We ran DFT (r2SCAN) on a (10-10) slab of In3AsSb2 (space group P-3m1) (slab thickness = 7.1 Å) (remark: doubtful) and found that its density of states within about 0.2 eV of the Fermi level is 0.330 states/eV per atom.
When a (100) slab of Ca3GaAl2Sb (space group Imm2) (slab thickness = 10.8 Å) is calculated with r2SCAN+D3(BJ)-ATM, the density of states within about 0.2 eV of the Fermi level is 0.383 states/eV per atom.
When the (10-10) surface of W2Mo (space group P-3m1) (7.7 Å film) is calculated with DFT-PBEsol, the density of states within about 0.2 eV of the Fermi level is 0.884 states/eV per atom.
When Ti2N (space group I41/amd) is calculated with RPBE, the density of states within about 0.2 eV of the Fermi level is 0.410 states/eV per atom.
We ran DFT-PBE on a (100) slab of YNi2Ge2 (space group I4/mmm) (slab thickness = 6.1 Å) and found that its density of states within about 0.2 eV of the Fermi level is 0.684 states/eV per atom.
We ran DFT-PBEsol on a thin (111)-oriented layer of Au (approximately 9 Å thick, with Mo on the outermost Au sites) (remark: doubtful) and found that its density of states within about 0.2 eV of the Fermi level is 0.751 states/eV per atom.
When AgAl3 (space group C2/m) is calculated with DFT-PBEsol, the density of states within about 0.2 eV of the Fermi level is 0.321 states/eV per atom.
We ran LDA (VWN) on a (0001) slab of AgMg3 (space group P63/mmc) (slab thickness = 7.3 Å) (remark: doubtful) and found that its density of states within about 0.2 eV of the Fermi level is 0.419 states/eV per atom.
When a (100) film of NbWO4 (about 10 Å thick ({110} on the underlying tetragonal axes), with Se for the outermost O) is calculated with PBEsol+D3(BJ)-ATM+SOC, the density of states within about 0.2 eV of the Fermi level is 0.523 states/eV per atom.
When a (010) slab of CuIn2 (space group C2/m) (slab thickness = 3.5 Å) is calculated with RPBE (remark: doubtful), the density of states within about 0.2 eV of the Fermi level is 0.624 states/eV per atom.
We ran DFT-PBEsol on a (11-20) slab of Cr2NCl (space group P3m1) (slab thickness = 6.3 Å) (remark: doubtful) and found that its density of states within about 0.2 eV of the Fermi level is 0.775 states/eV per atom.
We ran DFT-PBE on a (11-20) slab of B4N2PAs (space group P3m1) (slab thickness = 4.4 Å) and found that its density of states within about 0.2 eV of the Fermi level is 0.109 states/eV per atom.